PBEsol ΔSCF on HSE06 geometries predicts that a Si atom (bonded to 3 O at 1.58 to 1.59 Å and 1 F at 1.69 Å; bonded to the added F; 2.6 Å into the amorphous SiO2 from the interface at the Si face (0001) of 4H-SiC) at an O vacancy with added F (charge +1; 0.9 Å into the amorphous SiO2 from the interface at the Si face (0001) of 4H-SiC) in a stack of 4H-SiC with SiO2 films on its polar faces (remark: atoms' shifts narrowly missed their lab check; one small model of the interface; the frozen core made Si's shifts 12% too large in test molecules; includes this model's interface dipole) has a Si 2p binding energy minus its average over interior sites of the 4H-SiC without the defect of 3.85 eV, an initial-state contribution to the Si 2p core-level shift relative to the mean line position inside defect-free 4H-SiC of 2.41 eV and a final-state contribution to the Si 2p core-level shift relative to the mean line inside defect-free 4H-SiC of 1.44 eV. r²SCAN ΔSCF on HSE06 geometries gives a Si atom (bonded to 4 O at 1.58 to 1.79 Å; 5.2 Å from the defect's centre; 4.5 Å into the amorphous SiO2 from the interface) at an O vacancy with added 2 H (charge +4; 0.2 Å into the amorphous SiO2 from the interface) in a stack of a-SiO2-coated a-InGaZnO4 (model structure 2) (remark: atoms' shifts narrowly missed their lab check; one small model of the interface; atoms move off their sites; the passivant doesn't stay bonded at the defect; the frozen core made Si's shifts 12% too large in test molecules) a Si 2p CLS vs. the same atom with the defect absent of 3.36 eV. HSE06 ΔSCF gives a Si atom (bonded to 3 O at 1.62 to 1.66 Å and 1 Si at 2.47 Å; 1.3 Å from the defect's centre; 5.6 Å into the amorphous SiO2 from the interface) at an O vacancy (charge 0; 5.6 Å into the amorphous SiO2 from the interface) in a stack of SiO2 on (001)-oriented Si0.5Ge0.5 strained to match the silicon lattice (remark: atoms' shifts narrowly missed their lab check; one small model of the interface; the alloy is an ordered stand-in; the frozen core made Si's shifts 12% too large in test molecules; includes this model's interface dipole) a Si 2p XPS peak shift towards higher binding energy from the mean peak position inside defect-free Si0.5Ge0.5 of 3.77 eV. PBEsol ΔSCF on HSE06 geometries predicts that a Si atom (bonded to 3 O at 1.60 to 1.66 Å and 1 N at 1.78 Å; 2.4 Å from the defect's centre; 1.1 Å into the amorphous SiO2 from the interface at the N face (000-1) of GaN) at an O vacancy (charge +2; 1.3 Å into the amorphous SiO2 from the interface at the N face (000-1) of GaN) in a stack of SiO2 on the polar faces of GaN (remark: atoms' shifts narrowly missed their lab check; one small model of the interface; includes a wider rearrangement of the stack; the frozen core made Si's shifts 12% too large in test molecules) has a Si 2p CLS vs. mean BE inside defect-free a-SiO2 of 0.91 eV, an initial-state (IS) core-level shift ΔEIS of Si 2p, with the mean binding energy inside the defect-free amorphous SiO2 taken as zero of 1.62 eV and a final-state contribution to the Si 2p core-level shift relative to the mean line inside defect-free amorphous SiO2 of -0.71 eV. PBEsol ΔSCF on HSE06 geometries gives a Si atom (bonded to 4 O at 1.59 to 1.64 Å; 4.0 Å from the defect's centre; 2.2 Å into the amorphous SiO2 from the interface) at an O dangling bond (backed by one Si) (charge 0; spin moment 1 μB; 4.2 Å into the amorphous SiO2 from the interface) in a stack of Si(111)–SiO2 interface (remark: atoms' shifts narrowly missed their lab check; one small model of the interface; the mean of any spin-split line; atoms move off their sites; the defect has rebonded away from its first site; the frozen core made Si's shifts 12% too large in test molecules) a Si 2p CLS vs. the same atom with the defect absent of 0.22 eV. PBEsol ΔSCF on HSE06 geometries gives a Si atom (bonded to 2 O at 1.61 to 1.64 Å, 1 N at 1.70 Å and 1 Si at 2.42 Å; 1.3 Å from the defect's centre; 0.1 Å into the amorphous Si3N4 from the interface) at an O vacancy (charge -1; spin moment 1 μB; 0.3 Å into the amorphous Si3N4 from the interface) in a stack of SiO2 on Si3N4 (remark: atoms' shifts narrowly missed their lab check; one small model of the interface; the mean of any spin-split line; the carrier is trapped on other atoms nearby; the frozen core made Si's shifts 12% too large in test molecules) a Si 2p CLS vs. mean BE inside defect-free a-Si3N4 of -0.55 eV. PBEsol ΔSCF on HSE06 geometries predicts that a Si atom (bonded to 2 O at 1.60 to 1.62 Å, 1 Cl at 2.03 Å and 1 Si at 2.32 Å; bonded to the added Cl; 1.3 Å into the amorphous SiO2 from the interface) at a Si dangling bond (backed by two O and one Si) with added Cl (charge 0; 1.8 Å into the amorphous SiO2 from the interface) in a stack of SiO2 on (110)-oriented Si0.75Ge0.25 strained to match the silicon lattice (remark: atoms' shifts narrowly missed their lab check; one small model of the interface; the frozen core made Si's shifts 12% too large in test molecules; includes this model's interface dipole) has a Si 2p XPS peak shift towards higher binding energy from the mean peak position inside defect-free Si0.75Ge0.25 of 2.29 eV, a silicon 2p chemical shift excluding final-state screening, referred to the average photoemission line inside the Si0.75Ge0.25 without the defect of 1.12 eV and a total Si 2p BE shift minus its initial-state part (ref. mean line inside defect-free Si0.75Ge0.25) of 1.17 eV. r²SCAN ΔSCF on HSE06 geometries gives a Si atom (bonded to 1 P at 2.33 Å and 3 Si at 2.35 to 2.37 Å; bonded to the added P; 1.8 Å into the Si from the Si/SiO2 interface at the channel's lower face) at a Si dangling bond (backed by two Si and one O) with P in place of the Si (charge 0; 0.3 Å into the Si from the Si/SiO2 interface at the channel's lower face) in a stack of lanthanum-doped HfO2/SiO2 on (001) silicon (remark: atoms' shifts narrowly missed their lab check; one small model of the interface; the frozen core made Si's shifts 12% too large in test molecules) a Si 2p CLS vs. the same atom with the defect absent of 0.27 eV. HSE06 ΔSCF predicts that a Si atom (bonded to 4 O at 1.59 to 1.71 Å; 2.3 Å from the defect's centre; 1.5 Å into the amorphous SiO2 from the interface) at interstitial H (charge +1; 3.3 Å into the amorphous SiO2 from the interface) in a stack of monoclinic HfO2(001)/amorphous SiO2 stack (remark: atoms' shifts narrowly missed their lab check; one small model of the interface; the frozen core made Si's shifts 12% too large in test molecules) has a Si 2p CLS vs. mean BE inside defect-free a-SiO2 of 0.92 eV. HSE06 ΔSCF on r²SCAN geometries gives Mg_Si–N_C in 4H-SiC (4H polytype, charge -1, on the Si site with 4 C at 1.88 to 1.89 Å and the C site with 4 Si at 1.88 to 1.90 Å, atom: Si with 1 N at 1.82 Å and 3 C at 1.87 to 1.88 Å, 1.8 Å from the defect) (remark: such values missed their lab check; the frozen core may make Si's shifts 10 to 20% too large) a silicon 2p core-electron binding energy minus its value at the same site in the defect-free lattice of 0.26 eV and a Si 2p BE shift referenced to the mean over Si sites in the pristine host of 0.24 eV. r²SCAN ΔSCF on HSE06 geometries gives a Si atom (bonded to 2 O at 1.58 to 1.64 Å and 2 N at 1.74 to 1.77 Å; bonded to the added O; 2.0 Å into the amorphous Si4O5N2 from the interface) at a Si dangling bond (backed by two N and one O) with added O (charge -1; 2.7 Å into the amorphous Si4O5N2 from the interface) in a stack of Si(001)–Si4O5N2 interface (remark: atoms' shifts narrowly missed their lab check; one small model of the interface; the frozen core made Si's shifts 12% too large in test molecules; includes this model's interface dipole) a Si 2p binding energy minus its mean over interior atoms of the silicon without the defect of 2.36 eV.